Relaxed structures from a DFT study of an ordered alloy with Ti on 1 of 16 Cu sites in Cu (Fm-3m); neutral Cu15Ti cell of symmetry Im-3m, in tension along [110]

They can include metastable forms, forms that only their symmetry keeps from distorting, and reference structures, such as a clean host or a free molecule. Many lattices were held, and may come from another functional.

The crystal with its guest (Cu15Ti), relaxed in r2SCAN with the lattice free:
{"group": "Im-3m", "cell": {"a": 7.215}, "sites": [["Cu", "6b", 0, 0, 0.5], ["Cu", "24h", 0, 0.2523, 0.2523], ["Ti", "2a", 0, 0, 0]]}

The crystal with its guest (Cu15Ti), relaxed in r2SCAN with its tensile strain held at 1% and its other strains free:
{"group": "Fmmm", "cell": {"a": 7.15, "b": 10.225, "c": 10.306}, "sites": [["Cu", "4b", 0, 0, 0.5], ["Cu", "8c", 0, 0.25, 0.25], ["Cu", "8h", 0, 0.2478, 0.5], ["Cu", "8i", 0, 0, 0.2519], ["Cu", "32p", 0.2476, 0.1262, 0.3737], ["Ti", "4a", 0, 0, 0]]}

The crystal with its guest (Cu15Ti), relaxed in r2SCAN with its tensile strain held at 2.5% and its other strains free:
{"group": "Fmmm", "cell": {"a": 7.048, "b": 10.256, "c": 10.459}, "sites": [["Cu", "4b", 0, 0, 0.5], ["Cu", "8c", 0, 0.25, 0.25], ["Cu", "8h", 0, 0.248, 0.5], ["Cu", "8i", 0, 0, 0.2513], ["Cu", "32p", 0.2475, 0.1263, 0.3736], ["Ti", "4a", 0, 0, 0]]}

The crystal with its guest (Cu15Ti), relaxed in r2SCAN with its tensile strain held at 5% and its other strains free:
{"group": "Fmmm", "cell": {"a": 6.869, "b": 10.321, "c": 10.714}, "sites": [["Cu", "4b", 0, 0, 0.5], ["Cu", "8c", 0, 0.25, 0.25], ["Cu", "8h", 0, 0.2485, 0.5], ["Cu", "8i", 0, 0, 0.2501], ["Cu", "32p", 0.247, 0.1264, 0.3732], ["Ti", "4a", 0, 0, 0]]}

The crystal with its guest (Cu15Ti), relaxed in r2SCAN with its tensile strain held at 7.5% and its other strains free:
{"group": "Fmmm", "cell": {"a": 6.647, "b": 10.436, "c": 10.969}, "sites": [["Cu", "4b", 0, 0, 0.5], ["Cu", "8c", 0, 0.25, 0.25], ["Cu", "8h", 0, 0.2492, 0.5], ["Cu", "8i", 0, 0, 0.2489], ["Cu", "32p", 0.2465, 0.1266, 0.3729], ["Ti", "4a", 0, 0, 0]]}

The crystal with its guest (Cu15Ti), relaxed in r2SCAN with its tensile strain held at 10% and its other strains free:
{"group": "Fmmm", "cell": {"a": 6.334, "b": 10.67, "c": 11.224}, "sites": [["Cu", "4b", 0, 0, 0.5], ["Cu", "8c", 0, 0.25, 0.25], ["Cu", "8h", 0, 0.2497, 0], ["Cu", "8i", 0, 0, 0.2479], ["Cu", "32p", 0.2457, 0.1269, 0.3727], ["Ti", "4a", 0, 0, 0]]}

The crystal with its guest (Cu15Ti), relaxed in r2SCAN with its tensile strain held at 6.25% and its other strains free:
{"group": "Fmmm", "cell": {"a": 6.762, "b": 10.373, "c": 10.842}, "sites": [["Cu", "4b", 0, 0, 0.5], ["Cu", "8c", 0, 0.25, 0.25], ["Cu", "8h", 0, 0.2489, 0.5], ["Cu", "8i", 0, 0, 0.2494], ["Cu", "32p", 0.2467, 0.1265, 0.3731], ["Ti", "4a", 0, 0, 0]]}

The crystal with its guest (Cu15Ti), relaxed in PBEsol with the lattice free:
{"group": "Im-3m", "cell": {"a": 7.191}, "sites": [["Cu", "6b", 0, 0, 0.5], ["Cu", "24h", 0, 0.2521, 0.2521], ["Ti", "2a", 0, 0, 0]]}

The crystal with its guest (Cu15Ti), relaxed in PBEsol with its tensile strain held at 1% and its other strains free:
{"group": "Fmmm", "cell": {"a": 7.129, "b": 10.188, "c": 10.271}, "sites": [["Cu", "4b", 0, 0, 0.5], ["Cu", "8c", 0, 0.25, 0.25], ["Cu", "8h", 0, 0.248, 0.5], ["Cu", "8i", 0, 0, 0.2518], ["Cu", "32p", 0.2478, 0.1261, 0.3738], ["Ti", "4a", 0, 0, 0]]}

The crystal with its guest (Cu15Ti), relaxed in PBEsol with its tensile strain held at 2.5% and its other strains free:
{"group": "Fmmm", "cell": {"a": 7.033, "b": 10.214, "c": 10.424}, "sites": [["Cu", "4b", 0, 0, 0.5], ["Cu", "8c", 0, 0.25, 0.25], ["Cu", "8h", 0, 0.2482, 0.5], ["Cu", "8i", 0, 0, 0.2512], ["Cu", "32p", 0.2477, 0.1262, 0.3737], ["Ti", "4a", 0, 0, 0]]}

The crystal with its guest (Cu15Ti), relaxed in PBEsol with its tensile strain held at 5% and its other strains free:
{"group": "Fmmm", "cell": {"a": 6.858, "b": 10.273, "c": 10.678}, "sites": [["Cu", "4b", 0, 0, 0.5], ["Cu", "8c", 0, 0.25, 0.25], ["Cu", "8h", 0, 0.2486, 0.5], ["Cu", "8i", 0, 0, 0.25], ["Cu", "32p", 0.2473, 0.1263, 0.3734], ["Ti", "4a", 0, 0, 0]]}

The crystal with its guest (Cu15Ti), relaxed in PBEsol with its tensile strain held at 7.5% and its other strains free:
{"group": "Fmmm", "cell": {"a": 6.653, "b": 10.365, "c": 10.932}, "sites": [["Cu", "4b", 0, 0, 0.5], ["Cu", "8c", 0, 0.25, 0.25], ["Cu", "8h", 0, 0.2492, 0.5], ["Cu", "8i", 0, 0, 0.2488], ["Cu", "32p", 0.2466, 0.1265, 0.3731], ["Ti", "4a", 0, 0, 0]]}

The crystal with its guest (Cu15Ti), relaxed in PBEsol with its tensile strain held at 6.25% and its other strains free:
{"group": "Fmmm", "cell": {"a": 6.757, "b": 10.315, "c": 10.805}, "sites": [["Cu", "4b", 0, 0, 0.5], ["Cu", "8c", 0, 0.25, 0.25], ["Cu", "8h", 0, 0.2489, 0.5], ["Cu", "8i", 0, 0, 0.2494], ["Cu", "32p", 0.247, 0.1264, 0.3732], ["Ti", "4a", 0, 0, 0]]}

The crystal with its guest (Cu15Ti), relaxed in PBEsol with its tensile strain held at 10% and its other strains free:
{"group": "Fmmm", "cell": {"a": 6.372, "b": 10.551, "c": 11.187}, "sites": [["Cu", "4b", 0, 0, 0.5], ["Cu", "8c", 0, 0.25, 0.25], ["Cu", "8h", 0, 0.2498, 0], ["Cu", "8i", 0, 0, 0.2478], ["Cu", "32p", 0.2458, 0.1267, 0.3729], ["Ti", "4a", 0, 0, 0]]}

The crystal with its guest (Cu15Ti), relaxed in PBEsol with its tensile strain held at 8.75% and its other strains free:
{"group": "Fmmm", "cell": {"a": 6.529, "b": 10.436, "c": 11.059}, "sites": [["Cu", "4b", 0, 0, 0.5], ["Cu", "8c", 0, 0.25, 0.25], ["Cu", "8h", 0, 0.2497, 0.5], ["Cu", "8i", 0, 0, 0.2483], ["Cu", "32p", 0.2463, 0.1266, 0.373], ["Ti", "4a", 0, 0, 0]]}

The crystal with its guest (Cu15Ti), relaxed in PBEsol with its tensile strain held at 8.12% and its other strains free:
{"group": "Fmmm", "cell": {"a": 6.592, "b": 10.398, "c": 10.995}, "sites": [["Cu", "4b", 0, 0, 0.5], ["Cu", "8c", 0, 0.25, 0.25], ["Cu", "8h", 0, 0.2495, 0.5], ["Cu", "8i", 0, 0, 0.2485], ["Cu", "32p", 0.2465, 0.1265, 0.373], ["Ti", "4a", 0, 0, 0]]}

The crystal with its guest (Cu15Ti), relaxed in PBEsol with its tensile strain held at 7% and its other strains free:
{"group": "Fmmm", "cell": {"a": 6.694, "b": 10.344, "c": 10.882}, "sites": [["Cu", "4b", 0, 0, 0.5], ["Cu", "8c", 0, 0.25, 0.25], ["Cu", "8h", 0, 0.2491, 0.5], ["Cu", "8i", 0, 0, 0.249], ["Cu", "32p", 0.2468, 0.1265, 0.3731], ["Ti", "4a", 0, 0, 0]]}

The crystal with its guest (Cu15Ti), relaxed in RPBE with the lattice free:
{"group": "Im-3m", "cell": {"a": 7.41}, "sites": [["Cu", "6b", 0, 0, 0.5], ["Cu", "24h", 0, 0.2517, 0.2517], ["Ti", "2a", 0, 0, 0]]}

The crystal with its guest (Cu15Ti), relaxed in RPBE with its tensile strain held at 1% and its other strains free:
{"group": "Fmmm", "cell": {"a": 7.346, "b": 10.493, "c": 10.584}, "sites": [["Cu", "4b", 0, 0, 0.5], ["Cu", "8c", 0, 0.25, 0.25], ["Cu", "8h", 0, 0.2484, 0.5], ["Cu", "8i", 0, 0, 0.2513], ["Cu", "32p", 0.2482, 0.1259, 0.3741], ["Ti", "4a", 0, 0, 0]]}

The crystal with its guest (Cu15Ti), relaxed in RPBE with its tensile strain held at 2.5% and its other strains free:
{"group": "Fmmm", "cell": {"a": 7.251, "b": 10.518, "c": 10.741}, "sites": [["Cu", "4b", 0, 0, 0.5], ["Cu", "8c", 0, 0.25, 0.25], ["Cu", "8h", 0, 0.2485, 0.5], ["Cu", "8i", 0, 0, 0.2507], ["Cu", "32p", 0.2481, 0.1259, 0.3739], ["Ti", "4a", 0, 0, 0]]}

The crystal with its guest (Cu15Ti), relaxed in RPBE with its tensile strain held at 5% and its other strains free:
{"group": "Fmmm", "cell": {"a": 7.075, "b": 10.575, "c": 11.003}, "sites": [["Cu", "4b", 0, 0, 0.5], ["Cu", "8c", 0, 0.25, 0.25], ["Cu", "8h", 0, 0.249, 0.5], ["Cu", "8i", 0, 0, 0.2495], ["Cu", "32p", 0.2476, 0.1261, 0.3737], ["Ti", "4a", 0, 0, 0]]}

The crystal with its guest (Cu15Ti), relaxed in RPBE with its tensile strain held at 7.5% and its other strains free:
{"group": "Fmmm", "cell": {"a": 6.87, "b": 10.663, "c": 11.265}, "sites": [["Cu", "4b", 0, 0, 0.5], ["Cu", "8c", 0, 0.25, 0.25], ["Cu", "8h", 0, 0.2497, 0.5], ["Cu", "8i", 0, 0, 0.2481], ["Cu", "32p", 0.2469, 0.1262, 0.3734], ["Ti", "4a", 0, 0, 0]]}

The crystal with its guest (Cu15Ti), relaxed in RPBE with its tensile strain held at 6.25% and its other strains free:
{"group": "Fmmm", "cell": {"a": 6.979, "b": 10.614, "c": 11.134}, "sites": [["Cu", "4b", 0, 0, 0.5], ["Cu", "8c", 0, 0.25, 0.25], ["Cu", "8h", 0, 0.2493, 0.5], ["Cu", "8i", 0, 0, 0.2488], ["Cu", "32p", 0.2473, 0.1261, 0.3735], ["Ti", "4a", 0, 0, 0]]}

The crystal with its guest (Cu15Ti), relaxed in RPBE with its tensile strain held at 10% and its other strains free:
{"group": "Fmmm", "cell": {"a": 6.611, "b": 10.818, "c": 11.527}, "sites": [["Cu", "4b", 0, 0, 0.5], ["Cu", "8c", 0, 0.25, 0.25], ["Cu", "8h", 0, 0.2495, 0], ["Cu", "8i", 0, 0, 0.2471], ["Cu", "32p", 0.2461, 0.1264, 0.3732], ["Ti", "4a", 0, 0, 0]]}

The crystal with its guest (Cu15Ti), relaxed in RPBE with its tensile strain held at 8.75% and its other strains free:
{"group": "Fmmm", "cell": {"a": 6.753, "b": 10.724, "c": 11.396}, "sites": [["Cu", "4b", 0, 0, 0.5], ["Cu", "8c", 0, 0.25, 0.25], ["Cu", "8h", 0, 0.25, 0], ["Cu", "8i", 0, 0, 0.2476], ["Cu", "32p", 0.2465, 0.1263, 0.3733], ["Ti", "4a", 0, 0, 0]]}

The crystal with its guest (Cu15Ti), relaxed in RPBE with its tensile strain held at 8.12% and its other strains free:
{"group": "Fmmm", "cell": {"a": 6.814, "b": 10.69, "c": 11.33}, "sites": [["Cu", "4b", 0, 0, 0.5], ["Cu", "8c", 0, 0.25, 0.25], ["Cu", "8h", 0, 0.2498, 0.5], ["Cu", "8i", 0, 0, 0.2478], ["Cu", "32p", 0.2467, 0.1262, 0.3733], ["Ti", "4a", 0, 0, 0]]}

The crystal with its guest (Cu15Ti), relaxed in RPBE with its tensile strain held at 6.92% and its other strains free:
{"group": "Fmmm", "cell": {"a": 6.919, "b": 10.639, "c": 11.204}, "sites": [["Cu", "4b", 0, 0, 0.5], ["Cu", "8c", 0, 0.25, 0.25], ["Cu", "8h", 0, 0.2495, 0.5], ["Cu", "8i", 0, 0, 0.2484], ["Cu", "32p", 0.247, 0.1262, 0.3734], ["Ti", "4a", 0, 0, 0]]}
